Calculated properties

| crystal | system | method | remark | result |
|---|---|---|---|---|
| bare Ru(0001) | Ta atom (bonded to 5 Cl, and to 3 Ru of the surface) of intact adsorbed TaCl5, coverage 0.99 per nm² | r2SCAN on r2SCAN+rVV10 geometries | - | Bader charge on Ta in the ground state 2.00 e; atoms-in-molecules (AIM) charge on Ta with the core vacancy present and its charge counted 1.49 e; extra electrons in the adsorbate's Bader volumes with the core hole relative to the ground state (overestimate of charge transfer) 1.27 |
| distorted form of the adsorbate-free c-TaN(100) surface | surface Ta atom (bonded to 5 N, and to N of the adsorbate; 0.4 Å below the adsorbate-free surface's top heavy atom; one of 2 alike) beside intact adsorbed HfCp(NMe2)3, surface concentration Γ = 0.65 nm⁻² | r2SCAN on r2SCAN+rVV10 geometries | the thin slab distorts; the surface is metastable, as it has a lower form; a bond of the surface opens | Bader charge on Ta in the ground state 1.69 e; atoms-in-molecules (AIM) charge on Ta with the core vacancy present and its charge counted 1.17 e; spread of the Ta 4f7/2 initial-state shifts across like atoms (highest minus lowest) 0.11 eV |
| α-cristobalite SiO2(101) with 4.9 single silanols per nm² | Ta atom (in Cl4Ta; bonded to 4 Cl, and to 2 O of the surface) of the adsorbed product of the step O-H* + TaCl5 → O-TaCl4* + HCl, coverage 0.61 per nm² | r2SCAN on r2SCAN+rVV10 geometries | the product may have lower forms | Bader charge on Ta in the ground state 2.66 e; atoms-in-molecules (AIM) charge on Ta with the core vacancy present and its charge counted 2.40 e; extra electrons in the adsorbate's Bader volumes with the core hole relative to the ground state (overestimate of charge transfer) 0.35 |